Computed values

Calculations on the dissociation step CHC(ad) → CH(ad) + C(ad) on a C54-TiSi₂(131) slab terminated by Si and Ti atoms (lattice constants a < b < c) with rev-vdW-DF2 (remark: this method missed its lab check) yield an activation energy (Ea) relative to the adsorbed reactant state of 1.41 eV. Calculations on gaseous FNO (name: nitrosyl fluoride) with binary-encounter-Bethe (BEB) theory on G0W0 levels//ωB97X-D3(BJ) (remark: not checked against measurements) yield an electron-impact TICS at 200 eV of 3.80 Å², an electron-impact TICS at 500 eV of 2.49 Å² and an electron-impact TICS at 1000 eV of 1.58 Å².